r2SCAN+U predicts that LiV2O5 (Pmn2_1, #31) has an energy of formation of -2.41 eV/atom. DFT-HSE06 predicts that Ca3GeH2 (Cmcm, #63) has a calculated band gap of 0.80 eV. DFT-r2SCAN gives a neutral carbon vacancy defect (Vac_C) in molybdenum borocarbide (Cmcm, #63) a change of the net moment by a vacancy of 0.00 μB. DFT-r2SCAN gives YMg4Pd2 (P42/mnm) a volume of 20.4 Å³/atom. DFT-r2SCAN gives TbTh3 (Pm-3m, #221) a density of 11.06 g/cm³, an energy above competing phases of 51 meV/atom and a states at Fermi level of 1.32 per eV per atom. a learned potential, on slabs that it relaxed and DFT didn't gives AgInCr4S8 thiospinel a mean surface energy of the equilibrium shape, from slabs that a learned potential relaxed and DFT didn't of 0.84 J/m², a share of the equilibrium shape on its main form of face, from slabs that a learned potential relaxed and DFT didn't of 50 %, a flatness of the equilibrium shape, from slabs that a learned potential relaxed and DFT didn't of 1, an elongation of the equilibrium shape, from slabs that a learned potential relaxed and DFT didn't of 1 and a sphericity of the equilibrium shape, from slabs that a learned potential relaxed and DFT didn't of 0.93. r2SCAN+rVV10 predicts that Cd31Be8RuTe40 (P1, #1) has a volume of 31.6 Å³/atom. r2SCAN+rVV10 predicts that the NbSe2Cl2(11-1) surface (P-1, #2) has a surface energy of 0.23 J/m2.